Calculated properties

Zn₂SSe (space group P3m1) (under biaxial strain of +2% in the (0001) plane) was studied in DFT (PBE), where its energy relative to the unstrained cell equals 6.195 meV/atom and its mean in-plane stress, positive in tension equals 2.465 GPa.

ZrTi3Si2Ge2 (space group Pmmm) was studied in PET-MAD-S 1.6 (machine-learned potential), where its lowest optical phonon at the zone centre (negative if imaginary) equals -52.56 cm⁻¹.

Li₃BiO₄ (space group Pmn2₁) was studied in RPBE, where its mean electron effective mass equals 0.61 m_e.

Within SevenNet-0 (machine-learned potential), ZrVSi₄ (space group P2/c) is found to have a formation energy of -0.5 eV/atom.